When the splitting of surface-bound BC into surface-bound B and C atoms on (211)-oriented rhodium is calculated with harmonic transition-state theory on RPBE//rev-vdW-DF2, the log10 of the forward rate constant in s⁻¹ at 200 °C is 8.3, the log10 of the forward rate constant in s⁻¹ at 300 °C is 9.1, the log10 of the forward rate constant in s⁻¹ at 400 °C is 9.7 and the 300 °C reverse rate constant per site at unit coverages, log10(k/s⁻¹) is 2.5.
We ran harmonic transition-state theory on r²SCAN+rVV10//rev-vdW-DF2 on the reaction Ru(EtCp)2* + H* → Ru(EtCp)* + EtCpH* on Ru(0001) (EtCpH: 1-ethylcyclopentadiene) (remark: the same calculation in rev-vdW-DF2 missed its lab check on barriers; the path may rise further; only an estimate, as no saddle converged) and found that its lg(kf/s⁻¹) at 200 °C, site-normalised, unit coverages is -3.0, its lg(kf/s⁻¹) at 300 °C, site-normalised, unit coverages is -0.3, its lg(kf/s⁻¹) at 400 °C, site-normalised, unit coverages is 1.7 and its 300 °C reverse rate constant per site at unit coverages, log10(k/s⁻¹) is -14.1.